Calculated properties

When Ca$_{4}$AcO$_{10}$B$_{3}$ in Cm, #8 is calculated with r2SCAN meta-GGA, the EFG V$_{zz}$ (Ac) is 22.0 ×10²¹ V/m² and the EFG asymmetry (Ac) is 0.47.

We ran r2SCAN+rVV10 on CuRb$_{2}$P in Cmcm, #63 and found that its m*$_{DOS}$ (electrons) is 0.45 m_0, its effective conduction band density of states (300 K) is 7.6e+18 cm^-3, its energy difference between the first and second conduction bands is 0.29 eV, its m$_{h}$* is 2.8 m_0, its density-of-states mass m$_{d}$* for holes is 2.3 m_0 and its effective valence band density of states (300 K) is 8.9e+19 cm^-3.

We ran r2SCAN meta-GGA on MgMoRh2 in P4/mmm (remark: metallic, and in good metals electrons carry most of the heat) and found that its K/G is 1.83, its v$_{l}$ is 5.77 km/s, its shear-wave speed c$_{s}$ is 3.25 km/s, its Debye velocity is 3.61 km/s, its T$_{D}$ is 440 K and its amorphous limit of the lattice thermal conductivity is 1.1 W/m-K.

We ran r2SCAN meta-GGA on Ag$_{2}$Mg$_{2}$La in I4/mmm, #139 and found that its stiffness matrix element C$_{11}$ is 60.7 GPa, its stiffness matrix element C$_{12}$ is 53.2 GPa, its stiffness matrix element C$_{13}$ is 49.4 GPa, its stiffness matrix element C$_{33}$ is 83.2 GPa, its stiffness matrix element C$_{44}$ is 23.2 GPa and its stiffness matrix element C$_{66}$ is 18.9 GPa.

When Cu4P in I-42m is calculated with r2SCAN meta-GGA, the real relative permittivity (n² − k²) at 633 nm is 8.5 and the imaginary dielectric function ε$_{2}$(633 nm) is 21.

We ran r2SCAN+rVV10 on monoclinic C6H4LiNO3 in #15 and found that its m*$_{DOS}$ (electrons) is 3.2 m_0, its effective conduction band density of states (300 K) is 1.5e+20 cm^-3, its energy difference between the first and second conduction bands is 0.19 eV, its m$_{h}$* is 19 m_0, its density-of-states mass m$_{d}$* for holes is 14 m_0 and its effective valence band density of states (300 K) is 1.4e+21 cm^-3.

We ran r2SCAN meta-GGA on Ag$_{2}$CaGeF$_{8}$ in P2/m, #10 and found that its distance between the nearest germanium and fluorine atoms is 1.78 Å, its distance between the nearest calcium and fluorine atoms is 2.18 Å and its distance between the nearest silver and fluorine atoms is 2.34 Å.

When the 121Sb Mössbauer parameters of orthorhombic K2BaSnSb2 in Pmc21, no. 26 is calculated with r2SCAN+rVV10, the ⟨δ⟩ relative to InSb is 0.34 mm/s.